First-principles data

Q: What does DD-PBE0 on HSE06 geometries give for the (O_i–Hf_Ga) defect complex in β-Ga2O3 (C2/m) (charge 0, spin 1/2, on the Ga site with 6 O at a mean 2.00 Å, about C1 symmetry, nucleus: Ga with 6 O at 1.86 to 2.19 Å, 3.34 Å from the atom with the most spin) (remark: this charge is never the stable one)?
A: The ⁶⁹Ga quadrupole coupling constant is -25.6 MHz and the ∫(ρ↑ − ρ↓) dV over the atom's Voronoi cell is -0.002 electrons.

Task: estimate the PBEsol on HSE06 geometries result for the (P_N–Cd_Ga) defect complex in GaN (charge 0, spin 1/2, about Cs symmetry, nucleus: Ga with 3 N at 1.92 to 1.93 Å and 1 P at 2.23 Å, 2.23 Å from the atom with the most spin).
Answer: ⁶⁹Ga quadrupole coupling constant 11.2 MHz and ∫(ρ↑ − ρ↓) dV over the atom's Voronoi cell 0.007 electrons

Q: What does PBEsol on HSE06 geometries give for the (Ga_Al–F_O) defect complex in theta-Al2O3 (charge 0, spin 1/2, on the Al site with 4 O at a mean 1.77 Å and the O site with 3 Al at a mean 1.83 Å, about Cs symmetry, nucleus: Ga with 3 O at 1.87 to 1.89 Å, part of the defect and with the most spin) (remark: this charge is never the stable one)?
A: The ⁶⁹Ga quadrupole coupling constant is 19.5 MHz and the ∫(ρ↑ − ρ↓) dV over the atom's Voronoi cell is 0.397 electrons.

Task: estimate the DD-PBE0 on HSE06 geometries result for the Ga_Si defect in zinc-blende SiC (3C polytype, charge 0, spin 1/2, about C3v symmetry, nucleus: Ga with 4 C at 1.98 to 2.11 Å, part of the defect, 2.11 Å from the atom with the most spin).
Answer: ⁶⁹Ga quadrupole coupling constant 42.5 MHz and ∫(ρ↑ − ρ↓) dV over the atom's Voronoi cell 0.035 electrons

Task: estimate the PBEsol on HSE06 geometries result for Ga on Hf's site next to Si on Hf's site in HfZrO4 (Pc) (polar orthorhombic phase, Hf and Zr in alternate (001) planes, charge 0, spin 1/2, about C1 symmetry, nucleus: Ga with 4 O at 1.89 to 1.96 Å, part of the defect, 2.89 Å from the atom with the most spin) (remark: a lower, rearranged state exists).
Answer: ⁶⁹Ga quadrupole coupling constant 22.5 MHz and ∫(ρ↑ − ρ↓) dV over the atom's Voronoi cell 0.000 electrons